kesterite Cu2ZnSiS4 (I-4), on the lattice of Cu2ZnGeS4 by hybrid DFT (HSE06) => mean distance to the nearest neighbour 2.234 Å, mean distance from the Si site to its 4 nearest neighbours 2.157 Å
Au2InSn (P4/mmm), on the lattice of Au2AgSn by DFT (PBEsol) => mean distance to the nearest neighbour 2.874 Å, mean distance from the In site to its 10 nearest neighbours 2.911 Å